First-principles data

amorphous Si<sub>3</sub>N<sub>4</sub> with 4.3 NH<sub>2</sub> and 4.3 NH per 100 Å² of surface, reaction N-H* + SiMe2(C2H4CF3)(NMe2) → N-SiMe2(C2H4CF3)* + HNMe2 (SiMe2(C2H4CF3)(NMe2) = (dimethylamino)dimethyl(3,3,3-trifluoropropyl)silane), at a gas pressure of 10 Pa, in a 1.16 nm² simulation cell; transition-state theory on optB88-vdW//r²SCAN+rVV10 (remark: not checked against measurements; its edge-sharing tetrahedra may be unusually reactive; one patch of a glass that a learned potential made; the slab has a lower form); E<sub>A</sub> (Arrhenius) for volatile product desorption at 250 °C 0.35 eV; log10 of the desorption rate constant of the gaseous product in s⁻¹ at 250 °C 12.6
Cl-terminated Si(100)-(2×1), one Cl per surface dimer atom, reaction Ru(dmbd)(CO)3 → Ru(dmbd)(CO)2* + CO (Ru(dmbd)(CO)3 = tricarbonyl(2,3-dimethylbutadiene)ruthenium), at a gas pressure of 10 Pa, in a 1.18 nm² simulation cell; transition-state theory on r²SCAN+rVV10 (remark: not checked against measurements); E<sub>A</sub> (Arrhenius) for volatile product desorption at 250 °C 0.08 eV; log10 of the prefactor of desorption of the gaseous product in s⁻¹ at 250 °C 13.5; log10 of the desorption rate constant of the gaseous product in s⁻¹ at 250 °C 12.7
amorphous Si2N2O with 1.7 NH2, 3.4 OH and 3.4 NH per nm², reaction O-H* + HfCl4 → O-HfCl3* + HCl, 1.18 nm² cell, gas at 10 Pa; transition-state theory on ωB97M-V//r²SCAN+rVV10 (remark: not checked against measurements; its edge-sharing tetrahedra may be unusually reactive; one patch of a glass that a learned potential made; the adsorbed by-product has given its proton to another atom; the slab has a lower form); E<sub>A</sub> (Arrhenius) for volatile product desorption at 250 °C 0.50 eV; log10 of the desorption rate constant of the gaseous product in s⁻¹ at 250 °C 11.3
hydroxylated m-ZrO<sub>2</sub>(-111), bridging OH coverage 4.5 nm⁻², reaction O-H* + HfI4 → O-HfI3* + HI, at a gas pressure of 10 Pa, in a 1.33 nm² simulation cell; transition-state theory on ωB97M-V//r²SCAN+rVV10 (remark: not checked against measurements; other bonds change too); E<sub>A</sub> (Arrhenius) for volatile product desorption at 250 °C 0.47 eV; log10 of the desorption rate constant of the gaseous product in s⁻¹ at 250 °C 10.7
amorphous SiO2 with 4.1 OH per nm², carrying the product of O-H* + Mo(PhEt)2 → O-Mo(PhEt)(PhEt·H)*, reaction Mo(PhEt)(PhEt·H)* + H2 → MoH(PhEt)* + PhEt·H2, 1.45 nm² cell, gas at 10 Pa; transition-state theory on HSE06-D3(BJ)//r²SCAN+rVV10 (remark: not checked against measurements; one patch of a glass that a learned potential made; the precursor's own reaction is doubtful; the slab has a lower form; with estimated vibrations); E<sub>A</sub> (Arrhenius) for volatile product desorption at 250 °C 1.15 eV; log10 of the desorption rate constant of the gaseous product in s⁻¹ at 250 °C 7.3
OH-terminated amorphous TiO<sub>2</sub> (4.1 OH nm⁻²), reaction [C2H5O]* + Ru(tmm)(CO)3 → [C2H5O]Ru(tmm)(CO)2* + CO (Ru(tmm)(CO)3 = tricarbonyl(trimethylenemethane)ruthenium) at a full inhibitor layer of ethanol (bound by EtOH + OH* → C2H5O* + H2O; 4.1 per nm²), less one molecule per cell,, at a gas pressure of 10 Pa, in a 1.46 nm² simulation cell; transition-state theory on optB88-vdW//r²SCAN+rVV10 (remark: not checked against measurements; one patch of a glass that a learned potential made; with estimated vibrations); E<sub>A</sub> (Arrhenius) for volatile product desorption at 250 °C 0.25 eV; log10 of the desorption rate constant of the gaseous product in s⁻¹ at 250 °C 11.9
amorphous Ta2O5 with 4.7 OH per nm², reaction O-H* + Ru(EtCp)2 → O-Ru(EtCp)* + EtCpH (Ru(EtCp)2 = bis(ethylcyclopentadienyl)ruthenium) at a full inhibitor layer of bis(dimethylamino)dimethylsilane (bound by SiMe2(NMe2)2 + H* → SiC4H12N* + C2H7N; 3.1 per nm²), less one molecule per cell,, 1.27 nm² cell, gas at 10 Pa; transition-state theory on ωB97M-V//r²SCAN+rVV10 (remark: not checked against measurements; one patch of a glass that a learned potential made; the slab has a lower form; with estimated vibrations); E<sub>A</sub> (Arrhenius) for volatile product desorption at 250 °C 1.21 eV; log10 of the desorption rate constant of the gaseous product in s⁻¹ at 250 °C 8.0
amorphous Al2O3 with 7.2 OH per nm², reaction Mo(MeCp)(CO)2(NO) → Mo(MeCp)(CO)(NO)* + CO (Mo(MeCp)(CO)2(NO) = dicarbonyl(methylcyclopentadienyl)(nitrosyl)molybdenum), 1.11 nm² cell, gas at 10 Pa; transition-state theory on HSE06-D3(BJ)//r²SCAN+rVV10 (remark: not checked against measurements; one patch of a glass that a learned potential made; the slab has a lower form); E<sub>A</sub> (Arrhenius) for volatile product desorption at 250 °C 0.12 eV; log10 of the desorption rate constant of the gaseous product in s⁻¹ at 250 °C 12.6
native copper oxide modeled as Cu<sub>2</sub>O(100) with 5.6 bridging OH nm⁻², reaction C3H9OSi* + H* → C3H10OSi at a full inhibitor layer of (dimethylamino)trimethylsilane (bound by SiMe3(NMe2) + H* → SiC3H9* + C2H7N; 2.8 per nm²), surface cell area 1.43 nm²; transition-state theory on optB88-vdW//r²SCAN+rVV10 (remark: r2SCAN+rVV10 missed its lab check on layers' densities and losses; with estimated vibrations); E<sub>A</sub> (Arrhenius) for volatile product desorption at 250 °C 1.07 eV; log10 of the desorption rate constant of the gaseous product in s⁻¹ at 250 °C 7.9
bare copper(111), reaction C2H5S* + H2O → EtSH + OH* at a full inhibitor layer of ethanethiol (bound by EtSH → C2H5S* + ½ H2; 6.1 per nm²), at a gas pressure of 10 Pa, in a 1.48 nm² simulation cell; transition-state theory on r²SCAN+rVV10 (remark: this method missed its lab check on layers' densities and losses); E<sub>A</sub> (Arrhenius) for volatile product desorption at 250 °C 0.85 eV; log10 of the prefactor of desorption of the gaseous product in s⁻¹ at 250 °C 17.4; log10 of the desorption rate constant of the gaseous product in s⁻¹ at 250 °C 9.2
OH-terminated amorphous HfO<sub>2</sub> (6.7 OH nm⁻²), reaction OH* + FC6H4NH2 → C6H5FN* + H2O, at a gas pressure of 10 Pa, in a 1.19 nm² simulation cell; transition-state theory on optB88-vdW//r²SCAN+rVV10 (remark: not checked against measurements; one patch of a glass that a learned potential made); E<sub>A</sub> (Arrhenius) for volatile product desorption at 250 °C 0.85 eV; log10 of the desorption rate constant of the gaseous product in s⁻¹ at 250 °C 8.7
bare NiAl(110) surface, reaction [C6H6N]* + MoCl5 → Cl* + [C6H6N]MoCl4 at a full inhibitor layer of aniline (bound by aniline → C6H6N* + ½ H2; 4.3 per nm²), at a gas pressure of 10 Pa, in a 0.92 nm² simulation cell; transition-state theory on r²SCAN+rVV10 (remark: not checked against measurements; other bonds change too; with estimated vibrations); E<sub>A</sub> (Arrhenius) for volatile product desorption at 400 °C 1.23 eV; log10 of the prefactor of desorption of the gaseous product in s⁻¹ at 400 °C 19.0; log10 of the desorption rate constant of the gaseous product in s⁻¹ at 400 °C 9.8
bare ruthenium(0001), reaction C4H9S* + H2 → BuSH + H* at a full inhibitor layer of butanethiol (bound by BuSH → C4H9S* + ½ H2; 5.7 per nm²), at a gas pressure of 10 Pa, in a 1.57 nm² simulation cell; transition-state theory on optB88-vdW//r²SCAN+rVV10 (remark: r2SCAN+rVV10 missed its lab check on layers' densities and losses); E<sub>A</sub> (Arrhenius) for volatile product desorption at 250 °C 1.01 eV; log10 of the desorption rate constant of the gaseous product in s⁻¹ at 250 °C 9.3
model of the native oxide film on cobalt, wurtzite CoO(0001) with bridging OH at a surface density of 5.7 nm⁻², reaction Ru(EtCp)2 → C14H17Ru* + H* (by C-H scission, and then H2O leaves to the gas, taking the surface's OH with it; Ru(EtCp)2 = bis(ethylcyclopentadienyl)ruthenium), at a gas pressure of 10 Pa, in a 1.40 nm² simulation cell; transition-state theory on r²SCAN+rVV10 (remark: not checked against measurements; other bonds change too); E<sub>A</sub> (Arrhenius) for volatile product desorption at 250 °C 1.29 eV; log10 of the prefactor of desorption of the gaseous product in s⁻¹ at 250 °C 17.4; log10 of the desorption rate constant of the gaseous product in s⁻¹ at 250 °C 5.0
AlN(0001) with 0.75 ML NH<sub>2</sub> + 0.25 ML NH<sub>3</sub> on the surface Al atoms, reaction N-H* + Ru(EtCp)(NC4H4) → N-Ru(EtCp)* + pyrrole (Ru(EtCp)(NC4H4) = (ethylcyclopentadienyl)(pyrrolyl)ruthenium), at a gas pressure of 10 Pa, in a 1.00 nm² simulation cell; transition-state theory on HSE06-D3(BJ)//r²SCAN+rVV10 (remark: not checked against measurements; other bonds change too; the polar slab has an unscreened field); E<sub>A</sub> (Arrhenius) for volatile product desorption at 250 °C 0.47 eV; log10 of the desorption rate constant of the gaseous product in s⁻¹ at 250 °C 11.3
model native oxide of Mo: a-MoO<sub>3</sub>, 4.1 OH nm⁻², reaction O-H* + HfCpCl3 → O-Hf(C5H5)Cl2* + HCl (HfCpCl3 = trichloro(cyclopentadienyl)hafnium), at a gas pressure of 10 Pa, in a 1.46 nm² simulation cell; transition-state theory on optB88-vdW//r²SCAN+rVV10 (remark: not checked against measurements; one patch of a glass that a learned potential made); E<sub>A</sub> (Arrhenius) for volatile product desorption at 250 °C 0.56 eV; log10 of the desorption rate constant of the gaseous product in s⁻¹ at 250 °C 10.7